Simulation summary

ScZn2Ge (P4/mmm), In substituting for Ge, 1 in 8
functional: r2SCAN
density of electronic states g(E) within roughly 0.4 eV on either side of the Fermi level: 0.285 states/eV per atom

orthorhombic GaNi<sub>2</sub>CoY<sub>4</sub> (Pmm2)
functional: PBEsol
density of electronic states g(E) within roughly 0.4 eV on either side of the Fermi level: 0.871 states/eV per atom
ΔE<sub>mix</sub> vs. Pmm2 Y<sub>4</sub>Co<sub>3</sub>Ga and Pmm2 Y<sub>4</sub>Ni<sub>3</sub>Ga: 6.482 meV per atom

orthorhombic NiMn<sub>3</sub> (Fmmm), substitutional Co impurity at the Ni site, site fraction 1/8
functional: PBEsol
remark: doubtful
density of electronic states g(E) within roughly 0.4 eV on either side of the Fermi level: 1.027 states/eV per atom
spin polarization ratio near the Fermi energy: 13.11 %
total magnetic moment per cell: 8.836 μB
maximum local spin moment: 1.712 μB

orthorhombic RuB<sub>2</sub>, substitutional Nb impurity at the Ru site, site fraction 1/8
functional: r2SCAN
density of electronic states g(E) within roughly 0.4 eV on either side of the Fermi level: 0.196 states/eV per atom

Ba4In2O (I41/amd), Bi substituting for In, 1 in 8
functional: r²SCAN+SOC
density of electronic states g(E) within roughly 0.4 eV on either side of the Fermi level: 0.366 states/eV per atom

monoclinic AlCr<sub>5</sub>V<sub>6</sub> (C2/m), substitutional Ti impurity at the vanadium site (next to 1 Al, 7 Cr and 6 V), site fraction 1/12
functional: HISS
remark: doubtful: the cells may differ in a second way, such as a distortion that only some of them made, so their differences needn't come from the stated change
density of electronic states g(E) within roughly 0.4 eV on either side of the Fermi level: 0.426 states/eV per atom

tetragonal In<sub>8</sub>P<sub>3</sub>Sb<sub>5</sub> (P4mm)
functional: HSE12s
density of electronic states g(E) within roughly 0.4 eV on either side of the Fermi level: 0.337 states/eV per atom

orthorhombic ReW<sub>3</sub>Se<sub>8</sub> (Pmm2), substitutional Mo impurity at the W site (site 3 of 3), site fraction 1/6
functional: rev-vdW-DF2
remark: doubtful: the average over energy may be far from the value at the Fermi level itself, and can even change the other way
density of electronic states g(E) within roughly 0.4 eV on either side of the Fermi level: 0.218 states/eV per atom

triclinic MnVS<sub>4</sub> (P-1)
functional: vdW-DF-cx
density of electronic states g(E) within roughly 0.4 eV on either side of the Fermi level: 0.577 states/eV per atom
spin polarization ratio near the Fermi energy: 24.83 %
maximum local spin moment: 2.786 μB

tetragonal NiSrGe<sub>3</sub> (I4mm), neutral Sr-site vacancy, 25-atom supercell
functional: HSE06
density of electronic states g(E) within roughly 0.4 eV on either side of the Fermi level: 0.303 states/eV per atom

tetragonal IrSc<sub>2</sub>O<sub>6</sub> (P4<sub>2</sub>/mnm), neutral O-site vacancy (site 1 of 2), 36-atom supercell
functional: HSE06
remark: doubtful: the run may have ended in a false, metastable or unconverged electronic or spin state
density of electronic states g(E) within roughly 0.4 eV on either side of the Fermi level: 0.248 states/eV per atom

cubic AgPd<sub>2</sub>Te<sub>4</sub> (Fd-3m), substitutional Na impurity at the Ag site, site fraction 1/8
functional: PBEsol
density of electronic states g(E) within roughly 0.4 eV on either side of the Fermi level: 0.575 states/eV per atom